Simulation summary

formula & space group & functional & cell volume per atom [A^3/atom] \\
\hline
Zn2Ag3Ca3 & Cmcm & r²SCAN & 23 \\
PbIBr2 & C2/m & r2SCAN+rVV10 & 40 \\
Pd2Ni2TiZr2As4 & Pm & r²SCAN & 17 \\
HfAg3S4 & P-43m & r2SCAN+rVV10 & 28 \\
NaTl2IrCl6 & Fm-3m & r2SCAN+rVV10 & 25 \\
NpGaAcO6 & P312 & r²SCAN & 15 \\
RhRu3Ti4 & Pmmm & r²SCAN & 14 \\
Au6Pd5Fe & Immm & r²SCAN & 16 \\
SrNi2RuGa4 & R-3m & r²SCAN & 17 \\
rubidium trifluoromethanolate & P2_1/c & r²SCAN & 15 \\
In4Te3Se & Pmn2_1 & r2SCAN+rVV10 & 37 \\
Ag2RhLa2 & C2/m & r²SCAN & 25 \\
NiRu3Rh2 & P-1 & r²SCAN & 13 \\
C8H14Cl4O5Sn2 & P-1 & r2SCAN+rVV10 & 12 \\
NpCe2Na3Te6 & C2/m & r2SCAN+rVV10 & 33 \\
Y4ScIn5 & P4/mmm & r²SCAN & 26 \\